Simulation summary

An O atom (bonded to 2 Ga and 2 Zn; 2.71 Å from the defect) at interstitial H (charge +1; as a hydroxyl; nearest metals Ga at 2.2 Å, Ga at 2.4 Å, Zn at 2.5 Å, In at 3.0 Å and In at 3.0 Å) in amorphous In-Ga-Zn oxide (In:Ga:Zn = 3:2:1) was studied in LAK on r²SCAN geometries (remark: such values missed their lab check; a learned potential made the glass), where its ¹⁷O quadrupolar coupling constant C_Q equals 3.36 MHz.
Within r²SCAN, an O atom (bonded to 3 Ga; 3.71 Å from the defect) at interstitial H (charge -1; as H on metal; nearest metals Ga at 1.6 Å, Ga at 2.3 Å, Ga at 2.8 Å, Ga at 2.9 Å and Zn at 3.0 Å) in amorphous gallium-zinc oxide (5:1 Ga:Zn) (remark: such values missed their lab check; a learned potential made the glass; usually not the lowest form at this charge) is found to have a ¹⁷O quadrupolar coupling constant C_Q of 6.13 MHz and an EFG tensor asymmetry of 0.54.